Simulation summary

| Formula | Case | Functional | Remark | Energy of segregation from the same kind of site in bulk RuAl to the most stable site (negative if bound) [eV] |
|---|---|---|---|---|
| Ru substituting for Al at the Σ3 (111)[1-10] symmetric tilt grain boundary in CsCl-type RuAl | 1.62 solute atoms per nm² | DFT (PBEsol) | not checked against measurements | -0.65 |